Computed values

crystal; symmetry; functional; IR intensity of the strongest mode (HSE06) [km/mol per formula unit]; ΣI_IR/V (all modes, HSE06) [km/mol per Å³]; HSE06 intensity of the strongest IR band as a share of the total IR intensity [%]; highest zone-centre vibrational wavenumber from HSE06, excluding the LO shift [cm⁻¹]
calcium silicon nitride (CaSiN2); I-42d; HSE06; 1267; 98.10; 27; 936
GaBiO3; Pc; HSE06; 777; 65.07; 18; 721